Simulation summary

crystal	space group	case	method	remark	result
clean CoSi2(111) with the surface stacking sequence Si/Co/Si	-	C atom (bonded to O and 2 C, and to Co of the surface) of intact adsorbed hexafluoroacetylacetone (enol), adsorbate coverage of 0.91 per nm²	r²SCAN ΔSCF on r²SCAN+rVV10 geometries	its lab check passed, but had no case like this	C 1s core-level binding energy relative to EF (calibrated against one experimental peak) 285.76 eV
pair of neutral F and Co atoms in vacuum	-	head-on impact, CM-frame energies, lowest electronic state obtained	scalar-relativistic PBE0	not checked against measurements	internuclear separation at closest approach for E = 1000 eV 0.3933 Å; internuclear separation at closest approach for E = 3000 eV 0.2486 Å
(001)-oriented SrRuO3/P4mm-BaTiO3/SrRuO3 heterostructure with SrO-terminated electrodes under short-circuit boundary conditions	-	17 cation planes thick, ending in TiO2, cubic perovskite SrRuO3 strained to fit the film, abrupt single-domain model, with Zr in place of all the outermost cations at its top interface, at the bottom electrode	r²SCAN+rVV10	this method missed its lab check; a band edge is near the Fermi level in r2SCAN+rVV10, so carriers may spill into the film; includes any change in the interface's bonding	ΔφBn on switching P from pointing toward the electrode to pointing away from it 0.94 eV; thick-film-scaled change in the interfacial barrier EC − EF on ferroelectric switching (P away from minus toward the electrode) 1.21 eV; λ_eff 0.156 Å
amorphous InGaZnO_x (In/Ga/Zn molar ratio 4/2/3)	-	Ga atom (bonded to 5 O; 3.86 Å from the defect) at interstitial H (charge -1; as H on metal; nearest metals In at 1.8 Å, Ga at 2.3 Å, Ga at 2.7 Å, Zn at 2.8 Å and Zn at 3.0 Å)	r2SCAN	such values missed their lab check; a learned potential made the glass; usually not the lowest form at this charge	NQCC C_Q for Ga-71 10.1 MHz; asymmetry parameter of the nuclear quadrupole interaction 0.76
cubic copper	Fm-3m	Y replacing Cu at the coherent twin interface with (111) twin plane	RPBE on r²SCAN geometries	not checked against measurements	ΔE_seg (site adjacent to the fault plane, nearest position, negative = segregation favored) -0.033 eV
tetragonal dititanium nitride	P42/mnm	Al diffusing by the vacancy mechanism, substitutional on the Ti site, paired with a Ti vacancy, chemical potentials limited by the elemental phases or spontaneous vacancy formation, competing compounds neglected	PBEsol on r²SCAN geometries	the same calculation in r2SCAN missed its lab check; diffusion in real samples may be far faster	diffusion activation energy at the equilibrium vacancy concentration under Ti-rich conditions 6.20 eV; diffusion activation energy at the equilibrium vacancy concentration under N-rich conditions 3.99 eV
low-density amorphous structure of InGaZnO4 at 5.24 grams per cubic centimetre	-	In atom (bonded to 5 O; 3.29 Å from the defect) at an O vacancy holding one H (charge -1; as H on metal; the missing O was bonded to 1 In, 1 Ga and 1 Zn; nearest metals Ga at 1.8 Å, Zn at 2.1 Å, In at 2.3 Å, Zn at 2.9 Å and Zn at 3.2 Å)	r2SCAN	such values missed their lab check, which had only other elements; a learned potential made the glass; it may ionize in a larger cell; metals trap two of the electrons, and in HSE06 such forms are almost never as stable as charge +1; the sign means little, as η is near 1	nuclear quadrupole interaction constant C_Q(¹¹⁵In) -180 MHz; asymmetry parameter of the nuclear quadrupole interaction 1
initially clean m-HfO2(-111) with an adsorbed HCl density of 0.8 × 10¹⁴ cm⁻²	-	cell area 1.31 nm²	RPBE//r²SCAN+rVV10	-	ΔE_vac vs. the unmodified surface (referenced to the potential deep in the slab) 0.10 eV
rutile MgF2	P42/mnm	interstitial Si	DD-RSH-CAM	-	r_min(Si–F), charge state q = +4 1.65 Å; r_min(Si–F), charge state q = +2 1.63 Å; r_min(Si–F), charge state q = +1 1.73 Å; r_min(Si–F), charge state q = 0 1.89 Å; r_min(Si–F), charge state q = -1 1.69 Å; r_min(Si–Mg), charge state q = -3 2.52 Å
elementary step Co(CH3C(O)CHC(CH2)O)(ads) → Co(ads) + CH3C(O)CHC(CH2)O(ads) on the mixed Co/Si-terminated CoSi(100) surface	-	-	harmonic transition-state theory on RPBE//rev-vdW-DF2	DFT didn't follow the whole path	log₁₀ of the forward rate constant kf (s⁻¹) at 200 °C 1.2; log₁₀ of the forward rate constant kf (s⁻¹) at 300 °C 3.4; log₁₀ of the forward rate constant kf (s⁻¹) at 400 °C 4.9; log10 of the site-normalized backward rate constant in s⁻¹ at unit coverages, 300 °C 6.9
reaction WCl2Br(g) + e⁻ → WClBr⁺(g) + Cl⁻(g) + e⁻	-	-	r²SCAN-D4//ωB97X-D3(BJ)	not checked against measurements	thermodynamic energy threshold E_thr at 0 K 8.77 eV
Al7BN8	Cm	Hf on Al's site, an ordered alloy, on the 4b site with 4 N neighbours at a mean 1.90 Å, in the growth that favours it most, with chemical potentials relative to the elements of -1.79 eV for Hf and -1.22 eV for Al	r²SCAN with HSE06 band edges	the host itself is unstable; the chemical potentials are unsure; not checked against measurements	formation energy in the -2 charge state with the Fermi level at the valence band maximum 11.90 eV; formation energy in the -3 charge state with the Fermi level at the valence band maximum 16.95 eV